Simulation summary

formula	space group	functional	formation energy [eV per atom]
CdZrF6	R-3	HSE	-3.36